Computed values

Crystal	Theory	Shortest film–substrate distance [Å]	Interface dipole potential [eV]
Im-3m K(100) on Pbcn Rh2O3(100)	r2SCAN+rVV10	2.42	-2.42
WC(10-10) [P-6m2] deposited on KH(100) [Fm-3m]	r2SCAN+rVV10	3.32	1.69
TiAl(101) [P4/mmm] deposited on GdNbO4(22-1) [C2/c]	r2SCAN+rVV10	1.87	0.446
Pm-3n Nb3Te(111) on P4mm PbTiO3(100)	r2SCAN+rVV10	2.06	0.0129
Pt3Ge2(001) [Pnma] deposited on SrCuAs(0001) [P6_3/mmc]	r2SCAN+rVV10	2.50	2.67
Zr2Se(100) [Pnnm] deposited on CaIn2P2(0001) [P6_3/mmc]	r2SCAN+rVV10	2.67	-0.456
Al(110) [Fm-3m] deposited on CsAu(110) [Pm-3m]	r2SCAN+rVV10	2.49	2.00
YH2(111) [Fm-3m] deposited on ZrO2(111) [Fm-3m], fit 2	r2SCAN+rVV10	2.00	-0.162